r2SCAN+rVV10 run on LaPtAs in P63/mmc, neutral As vacancy, 36-atom cell finished: density of states within about 0.4 eV of the Fermi energy = 0.294 states/eV per atom
r2SCAN+SOC run on Hf3GaN2 in #194 finished: density of states within about 0.4 eV of the Fermi energy = 0.346 states/eV per atom
HSE06 run on Zr4AsN2S in P-6m2 finished: density of states within about 0.4 eV of the Fermi energy = 0.310 states/eV per atom
r2SCAN+rVV10+SOC run on Y3Zr3TaN8 in #166 finished: density of states within about 0.4 eV of the Fermi energy = 0.175 states/eV per atom
vdW-DF-cx run on Y2PdGa2 in #12, Zn dopant on a Ga site (Zn_Ga) (4-fold site), 25% Zn doping finished: density of states within about 0.4 eV of the Fermi energy = 0.767 states/eV per atom
SCAN+rVV10 run on Y6P3TeSe2 in P-1 finished: density of states within about 0.4 eV of the Fermi energy = 0.318 states/eV per atom
r2SCAN+D3(BJ)-ATM run on Ti3CuAl2 in P2/m, neutral Al vacancy (site 1 of 3), 24-atom cell finished: density of states within about 0.4 eV of the Fermi energy = 0.993 states/eV per atom
HSE06 run on La2Ni2Zn in #12 finished: density of states within about 0.4 eV of the Fermi energy = 0.553 states/eV per atom